When zinc-blende InP (space group F-43m) is calculated with HSE06 with spin-orbit coupling, the HSE06 VBM valley splitting is 0.000 meV and the Eg^dir − Eg (HSE06+SOC) is 0.00 eV.